## Bi2Te2BrCl (P3m1)
r²SCAN+rVV10 results
mean atomic volume: 34.1 Å³/atom

## SrAlNbO5 (C2/c)
DFT (r2SCAN) results
calculated VBM–CBM gap: 3.70 eV

## SrLaFe2O6 (R32)
r²SCAN+U results
real part ε_1 of the complex permittivity for 633 nm light: 4.4
imaginary dielectric function ε_2(633 nm): 1.6

## Ag5SF2 (Cm)
DFT (r2SCAN) results
L*: 64
color coordinate a*: 3
yellowness (b*): 7
C* value in CIELAB color space: 7